gaseous Rh(CNMe), name: (methyl isocyanide)rhodium | CCSD(T)//ωB97X-D3(BJ) (remark: not checked against measurements; spin-contaminated) | vertical electron affinity 0.31 eV
diamond cubic Si (Fd-3m), Ga on Si's site next to In on Si's site, charge -1, spin 1/2, about C3v symmetry, nucleus: In with 3 Si at 2.52 Å and 1 Ga at 2.68 Å, part of the defect, 2.68 Å from the atom with the most spin | DD-PBE0 on HSE06 geometries (remark: the isotropic part lacks core polarization) | isotropic ¹¹⁵In hyperfine coupling a 87.0 MHz | axial ¹¹⁵In hyperfine coupling b (A∥ = a + 2b) 122 MHz
amorphous InGaZnO4 cooled from the melt at 270 K/ps, Zn atom (bonded to 5 O; 3.91 Å from the defect) at interstitial H (charge -1; as H on metal; nearest metals Ga at 1.7 Å, Zn at 1.8 Å, Zn at 2.6 Å, In at 3.0 Å and Ga at 3.1 Å) | LAK on r2SCAN geometries (remark: such values missed their lab check; a learned potential made the glass; usually not the lowest form at this charge) | quadrupole coupling C_Q of ⁶⁷Zn 26.2 MHz
BaTiO3 (perovskite), (110) film clamped to the lattice of SrRuO3, space group Amm2 | r2SCAN+rVV10 (remark: not checked against measurements) | effective coordination number of Ti 5.4 | largest displacement of Ti from its ideal site 0.16 Å | largest displacement of O from its ideal site 0.02 Å
amorphous In-Ga-Zn oxide (In:Ga:Zn = 1:1:2), O atom (of a hydroxyl; neighbours Ga at 2.07 Å (which has 5 O), In at 2.21 Å (6 O), In at 2.46 Å (5 O); H at 0.986 Å; 0.99 Å from the defect) at interstitial H (charge -1; as a hydroxyl; nearest metals Ga at 2.5 Å, In at 2.7 Å, Ga at 2.8 Å, In at 3.0 Å and Zn at 3.1 Å) | r2SCAN ΔSCF (remark: a learned potential made the glass; the structure isn't a minimum in HSE06; metals trap two of the electrons, and in HSE06 such forms are almost never as stable as charge +1; includes a lasting rearrangement of the glass; without the cell's charged background, about 0.2 eV higher per unit of positive charge) | core-level O 1s binding-energy shift (relative to its element's mean in the defect-free film) 1.29 eV
SiH3F(a) → SiH2F(a) + H(a) on Ti5Si3(0001)-Si/Ti | harmonic transition-state theory on RPBE//rev-vdW-DF2 (remark: the program warned about an electronic state; the saddle has no imaginary mode on a rigid slab; its magnetic state may differ from rev-vdW-DF2's; the barrier may be too low, as DFT didn't follow the whole path; it probably has a faster way to split; the saddle is mainly another motion than the bond's breaking) | log10 of the forward rate constant in s⁻¹ (200 °C) 6.7 | log10 of the forward rate constant in s⁻¹ (300 °C) 7.8 | log10 of the forward rate constant in s⁻¹ (400 °C) 8.6
Ta(CH3)3Cl* → Ta(CH3)3* + Cl* on the Al-terminated Al3Ta(110) surface | r2SCAN+rVV10//rev-vdW-DF2 (remark: this method puts whole depositions too far uphill) | reaction energy (each species adsorbed separately) 0.39 eV
IM2 (aqueous Ge–Si cleavage by HF2⁻, Ge(SiH3)F2-SiH3 cluster model of SiGe), 3 further explicit waters, etchant at 1 mol/L, associative path; at this point: adduct | ωB97M-V/SMD//B3LYP-D4 | Ge-Si Wiberg bond order (bond to the leaving group) 0.94 | intrinsic atomic orbital charge on the central Ge 0.96 e | intrinsic atomic orbital charge on the leaving Si 0.44 e
pristine Ru(0001), bis(ethylcyclopentadienyl)ruthenium adsorbed on a full inhibitor layer of trichloro(propyl)silane (bound by Si(nPr)Cl3 → SiC3H7Cl* + 2 Cl*; 1.3 per nm²), less one molecule per cell,, 1.57 nm² cell | transition-state theory on optB88-vdW//r2SCAN+rVV10 (remark: not checked against measurements; with estimated vibrations) | Arrhenius activation energy of molecular desorption (250 °C) 2.64 eV | log10 of the rate constant of molecular desorption in s⁻¹ (150 °C) -13.0 | log10 of the rate constant of molecular desorption in s⁻¹ (250 °C) -7.0 | log10 of the rate constant of molecular desorption in s⁻¹ (350 °C) -2.9
amorphous indium-zinc oxide (1:2 In:Zn), In atom (neighbours O at 2.14, 2.17, 2.25, 2.27 and 2.64 Å; nearest metal Zn at 2.84 Å; 1.81 Å from the defect) with the most spin in its sphere at an O vacancy (charge +1; the missing O was bonded to 2 In and 1 Zn; nearest metals Zn at 1.7 Å, In at 1.8 Å, In at 2.3 Å, In at 3.3 Å and Zn at 3.6 Å) | LAK on r2SCAN geometries (remark: not checked against measurements; a learned potential made the glass; the isotropic part lacks core polarization; this form is never the stable one in HSE06) | isotropic ¹¹⁵In hyperfine coupling 2087 MHz | principal ¹¹⁵In hyperfine value (smallest in size) 2007 MHz | principal ¹¹⁵In hyperfine value (middle in size) 2013 MHz | principal ¹¹⁵In hyperfine value (largest in size) 2241 MHz
single Cu adatom on Cu(111) with a 3:1 Cu:W mixed surface layer | PBEsol (remark: the added element's arrangement is assumed) | distance to the nearest Cu atom (at its lowest site) 2.31 Å | height above the clean surface's outermost atom (at its lowest site) 1.63 Å | Bader charge (at its lowest site) 0.00 e | magnitude of its Hirshfeld spin moment (at its lowest site) 0.01 μB
gaseous TiF3Cl, name: chlorotrifluorotitanium | CCSD(T)//ωB97X-D3(BJ) (remark: not checked against measurements; a large triples correction) | anion vertical detachment energy 2.86 eV
gaseous VO(OiPr)3, name: triisopropoxooxovanadium | ωB97M-V//ωB97X-D3(BJ) (remark: not checked against measurements) | vertical ionization energy 9.60 eV | adiabatic ionization energy 9.05 eV | vertical electron affinity 0.54 eV | adiabatic electron affinity 1.69 eV | anion vertical detachment energy 2.74 eV
pristine (100) surface of TiN, reaction [C5H4N]* + Ru(dmbd)(CO)3 → [C5H4N]Ru(dmbd)(CO)2* + CO (Ru(dmbd)(CO)3 = tricarbonyl(2,3-dimethylbutadiene)ruthenium) at a full inhibitor layer of pyridine (bound by pyridine → C5H4N* + ½ H2; 4.5 per nm²), 1.78 nm² cell, gas at 10 Pa | transition-state theory on r2SCAN+rVV10 (remark: not checked against measurements; a structure isn't fully relaxed; from a constrained structure, not a true saddle; its electronic state is in doubt; with estimated vibrations) | log10 of the prefactor of the reaction from the adsorbed state in s⁻¹ (250 °C) 11.1 | log10 of the rate constant of the reaction from the adsorbed state in s⁻¹ (250 °C) -47.3
amorphous In-Ga oxide (In:Ga = 3:1), O atom (bonded to 3 In; 2.32 Å from the defect) at interstitial H (charge +1; as a hydroxyl; nearest metals In at 2.8 Å, Ga at 2.9 Å, In at 2.9 Å, In at 3.1 Å and In at 3.1 Å) | LAK on r2SCAN geometries (remark: such values missed their lab check; a learned potential made the glass; includes a lasting rearrangement of the glass) | quadrupole coupling C_Q of ¹⁷O 4.63 MHz
Ta-site Au in amorphous Ru50Ta50, mean over sites | PBEsol on r2SCAN geometries (remark: not checked against measurements; a learned potential made the glass; only 2 sites gave a value; sites were chosen for an easy hop of the host's atom) | binding energy to a neighbouring Ta vacancy (positive if they attract) 0.08 eV | barrier to hop into a neighbouring Ta vacancy 0.76 eV